We ran r2SCAN on an In atom (bonded to 4 O; 3.45 Å from the defect) at interstitial H (charge +1; as a hydroxyl; nearest metals Zn at 2.4 Å, Zn at 2.4 Å, Ga at 2.7 Å, In at 2.9 Å and Zn at 3.4 Å) in amorphous InGaZnO4 of low density (4.75 g/cm³) (remark: not checked against measurements; a learned potential made the glass; without the cell's charged background, about 0.2 eV higher per unit of positive charge; with the core hole its sign may differ) and found that its In 1s binding energy shift in the initial-state approximation, relative to the In mean in the pristine film is 0.21 eV and its change in the atom's initial-state In 1s binding energy on introducing the defect is 0.10 eV. When an In atom (bonded to 5 O; 2.58 Å from the defect) at an O vacancy holding two H (charge +2; as one H on metal and a hydroxyl; the missing O was bonded to 4 In; nearest metals In at 2.0 Å, In at 2.3 Å, In at 2.4 Å, In at 2.7 Å and In at 3.6 Å) in a-InGaZnO (In:Ga:Zn = 2:1:1) is calculated with r2SCAN (remark: not checked against measurements; a learned potential made the glass; without the cell's charged background, about 0.2 eV higher per unit of positive charge; with the core hole its sign may differ), the In 1s binding energy shift in the initial-state approximation, relative to the In mean in the pristine film is -0.21 eV and the change in the atom's initial-state In 1s binding energy on introducing the defect is 0.22 eV. We ran r2SCAN on an In atom (neighbours O at 2.04, 2.08, 2.17, 2.17 and 2.27 Å; nearest metal Zn at 3.06 Å) in amorphous In-Ga-Zn oxide (In:Ga:Zn = 5:1:6) (defect-free, quenched sample 1) (remark: not checked against measurements; a learned potential made the glass) and found that its In 1s binding energy shift in the initial-state approximation, relative to the In mean in the pristine film is -0.01 eV. We ran r2SCAN on an In atom (bonded to 6 O; 3.66 Å from the defect) at interstitial H (charge -1; as H on metal; nearest metals Zn at 1.6 Å, Ga at 1.9 Å, Zn at 2.3 Å, Ga at 2.8 Å and Ga at 3.0 Å) in a-InGaZnO (In:Ga:Zn = 2:3:1) (remark: not checked against measurements; a learned potential made the glass; usually not the lowest form at this charge; without the cell's charged background, about 0.2 eV higher per unit of positive charge; with the core hole its sign may differ) and found that its In 1s binding energy shift in the initial-state approximation, relative to the In mean in the pristine film is -0.10 eV and its change in the atom's initial-state In 1s binding energy on introducing the defect is -0.19 eV.